Computed values

| Crystal | Symmetry | Functional | Result |
|---|---|---|---|
| Na2SO3 | P-3, No. 147 | r²SCAN | elastic stiffness C11 102 GPa; elastic stiffness C12 37.7 GPa; elastic stiffness C13 24.4 GPa; elastic stiffness C33 62.6 GPa; elastic stiffness C44 15.5 GPa; elastic stiffness C14 2.2 GPa |
| BaSrAgBi | F-43m, No. 216 | r2SCAN+rVV10 | pressure coefficient of the band gap dE_g/dP -30.3 meV/GPa; computed band gap volume deformation potential 1.01 eV; computed direct-gap volume deformation potential a_V 0.89 eV; inverse volume compressibility 33.4 GPa |
| Mg14ZnBi | P-6m2, No. 187 | r²SCAN | 400–700 nm absorption cross section per volume of a sphere in water in the small-particle limit 6.0 μm²/μm³; 700–1350 nm absorption cross section per volume of a sphere in water in the small-particle limit 1.6 μm²/μm³ |
| SrCaAgBi | F-43m, No. 216 | r2SCAN+rVV10 | Ag 4d electron count per atom (filled states) 9.9; Ag 4d-band center vs. VBM (occupied states) -5.03 eV; Bi 6s electron count per atom (filled states) 1.8; Bi 6s-band center vs. VBM (occupied states) -11.16 eV; Bi 6p electron count per atom (filled states) 4.7; Bi 6p-band center vs. VBM (occupied states) -2.60 eV |
| GaCr2V2S8 | Imm2, No. 44 | r2SCAN with spin–orbit coupling | Cr orbital moment for magnetization along the c axis -0.019 μB; V orbital moment for magnetization along the c axis -0.031 μB; orbital magnetic moment of chromium with spins along the a axis -0.019 μB; orbital magnetic moment of vanadium with spins along the a axis -0.028 μB |
| C6H15N3OP2 | P-3, No. 147 | r2SCAN+rVV10 | C 2p electron count per atom (filled states) 3.2; C 2p-band center vs. VBM (occupied states) -5.73 eV; H 1s electron count per atom (filled states) 0.7; H 1s-band center vs. VBM (occupied states) -5.73 eV; P 3p electron count per atom (filled states) 2.0; P 3p-band center vs. VBM (occupied states) -4.51 eV |
| YPuS3 | Pnma | r²SCAN | main component V_zz of the EFG tensor at Y -2.87 ×10²¹ V/m²; electric field gradient asymmetry η at the yttrium nucleus 0.78 |
| Ca9In4N | I4/m | r²SCAN | main component V_zz of the EFG tensor at In 7.88 ×10²¹ V/m²; electric field gradient asymmetry η at the indium nucleus 0.36; magnitude of C_Q(In) 147 MHz; max. NQR freq. (In) 24.3 MHz; main component V_zz of the EFG tensor at N 2.54 ×10²¹ V/m²; electric field gradient asymmetry η at the nitrogen nucleus 0.00 |
| CsLiGd2S4 | Cmcm, No. 63 | r2SCAN+rVV10 | E_hull 0.0 meV atom⁻¹; E_coh per atom 5.02 eV/atom; mass density 4.83 g/cm³ |
| Cu2CdGeSeS3 | Cm, No. 8 | r²SCAN | modulus of rigidity (G) 28.4 GPa; E 75.5 GPa; ν 0.33; mass density 4.92 g/cm³; inverse volume compressibility 73.5 GPa; elastic anisotropy index Aᵁ 0.91 |
| TaBrCl4 | P-1 | r2SCAN with spin–orbit coupling | electronic band gap at the r2SCAN+SOC level 2.64 eV |
| DyEr2In3Te6 | C2/m, No. 12 | r2SCAN+rVV10 | Fermi-level DOS including spin-orbit effects 0.016 per eV per atom |
| Na2BCl5 | Cm, No. 8 | r2SCAN+rVV10 | m_h at 20° to the (100) plane normal 8.6 m_0; hole effective mass at 20° from the c axis 12 m_0; hole effective mass along b 14 m_0 |
| P3TeO9 | Cc, No. 9 | r²SCAN | E_f -1.89 eV/atom |
| LaPdAl3 | I-4m2 | r²SCAN | computed bandgap 0.00 eV |
| Cs3CaHg2F9 | P-3m1, No. 164 | r²SCAN | m_h (∥ ab) 2.8 m_0; hole effective mass along [001] 3.5 m_0 |
| Ra2NiPaO6 | Fm-3m | r2SCAN+U | E_f -2.88 eV/atom |
| MgRuTeO6 | P42nm | r²SCAN | Pugh's ratio B/G 1.83; longitudinal sound velocity 7.56 km s⁻¹; shear sound velocity 4.25 km s⁻¹; average sound velocity 4.73 km s⁻¹; Debye temperature θ_D 636 K; minimum lattice contribution to the thermal conductivity 1.8 W/(m K) |
| C20H20Cl2MnN4O2 | P-1, No. 2 | r2SCAN+rVV10 | m*_DOS (electrons) 7.4 m_0; 300 K effective density of conduction-band states N_C 5e+20 per cm³; energy difference from the first conduction band to the next with the same spin 0.00 eV; m_dh* 17 m_0; effective density of states at the valence band edge at 300 K 1.7e+21 per cm³; energy separation to the next valence band of the same spin 0.49 eV |
| Co2O(AsO4) | Pnnm | r2SCAN+U | largest on-site spin moment (sphere-integrated) 2.38 μB; mean spin splitting ⟨ΔE_s⟩ of the filled bands (topmost 1 eV) 0.017 eV; mean spin splitting ⟨ΔE_s⟩ of the empty bands (lowest 1 eV) 0.009 eV; energy by which the best altermagnetic configuration is favored over the best non-altermagnetic one 1.0 meV per magnetic atom |
| Cu5AuAl2 | Pbam, No. 55 | r²SCAN | colour parameter L* 77; redness (a*) 11; b* value 0.00; CIE 1976 a,b chroma 11 |
| BaTeF | C2/m, No. 12 | r2SCAN+rVV10 | computed bandgap 1.63 eV |
| TlAg2ReBr8 | P2/m, No. 10 | r2SCAN+rVV10 | E_hull 38 meV atom⁻¹; E_coh per atom 2.85 eV/atom; mass density 6.07 g/cm³; E_form (SOC) -0.457 eV/atom |
| Sc3NSe | Cmcm, No. 63 | r²SCAN | main component V_zz of the EFG tensor at N -1.00 ×10²¹ V/m²; electric field gradient asymmetry η at the nitrogen nucleus 0.13; magnitude of C_Q(N) 0.495 MHz; max. NQR freq. (N) 0.387 MHz; main component V_zz of the EFG tensor at Se -9.15 ×10²¹ V/m²; electric field gradient asymmetry η at the selenium nucleus 0.26 |
| V4Ni2N | Fd-3m, No. 227 | r²SCAN | main component V_zz of the EFG tensor at Ni -4.11 ×10²¹ V/m²; electric field gradient asymmetry η at the nickel nucleus 0.15; magnitude of C_Q(Ni) 16.1 MHz; max. NQR freq. (Ni) 8.09 MHz; main component V_zz of the EFG tensor at N 0.23 ×10²¹ V/m²; electric field gradient asymmetry η at the nitrogen nucleus 0.15 |
| KIn2GaBr4 | P2/m | r2SCAN+rVV10 | electron m* (∥ b) 0.24 m_0; effective electron mass m*_e (∥ [101]) 0.29 m_0; effective electron mass m*_e (∥ [10−1]) 0.88 m_0 |
| MnFeSi4 | P4/mmm, No. 123 | r²SCAN | normalized volume derivative of the magnetic moment, (V/M)(dM/dV) 2.68; inverse volume compressibility 188 GPa |
| Li2MnGeCl6 | R3, No. 146 | r2SCAN+U | E_f -1.54 eV/atom |
| La4Cu3Sb8 | I-42m, No. 121 | r2SCAN+rVV10 | reflection dip wavelength λ_dip 660 nm; R at the reflectance dip 41 % |
| Sr2Pd4AgBi3 | P-4m2, No. 115 | r2SCAN+rVV10 | mass density 9.23 g/cm³ |
| ScRh4Sn2 | R-3m, No. 166 | r²SCAN | reflectance at 450 nm 45 %; reflectance at 550 nm 47 %; reflectance at 633 nm 52 %; reflectance at 650 nm 53 % |
| La4Rh2Ir | Fdd2, No. 43 | r²SCAN | E_f -0.71 eV/atom |